Computed values

rutile HfO2 [P42/mnm] / LAK (remark: doubtful: it includes the strain energy of another functional's geometry) / total energy with respect to the P21/c structure 7.48 meV atom⁻¹
ZrSe2 [P4_2/nmc] / DFT-LDA / total energy with respect to the P21/c structure 183.2 meV atom⁻¹